Simulation summary

| Compound | Space group | Functional | Remark | Net magnetic moment [μB per atom] |
|---|---|---|---|---|
| Co₄AgRu₅ | P4/mmm, no. 123 | HSE | doubtful | 1.70 |